First-principles data

When the metathesis reaction AlHF₂ + SiH₄ → AlH₂F + SiH₃F in the gas phase is calculated with PBE0-D3(BJ)//ωB97X-D3(BJ) (remark: not checked against measurements), the reaction enthalpy at 298 K is 62.5 kJ/mol. When a Zn atom (bonded to 4 O; 2.92 Å from the defect) at an O vacancy (charge +2; the missing O was bonded to 1 In and 3 Zn; nearest metals Zn at 2.1 Å, Zn at 2.3 Å, In at 2.6 Å, Zn at 2.9 Å and Zn at 2.9 Å) in amorphous InZnO_x (In/Zn = 1/2) is calculated with DFT-r2SCAN (remark: such values missed their lab check; a learned potential made the glass), the quadrupole coupling C_Q of ⁶⁷Zn is 23.3 MHz and the field-gradient asymmetry η is 0.50. We ran optB88-vdW//rev-vdW-DF2 on HI(ads) → H(ads) + I(ads) over Mo(110) at 3.6 nm⁻² PF₃ precoverage (1.12 nm² cell) (remark: the same calculation in rev-vdW-DF2 missed its lab check on clean surfaces' barriers; the clean surface was searched harder than the layer; the saddle is mainly another motion than the bond's breaking; the clean surface's value is doubtful) and found that its energy of the transition state less that on the clean surface, both relative to the gas is -0.15 eV. We ran G0W0@ωB97X-D3(BJ)//ωB97X-D3(BJ) on gaseous GeH3Ph (name: phenylgermane) and found that its binding energy of occupied level 13 (counted from the highest, with levels of like energy grouped) is 19.7 eV.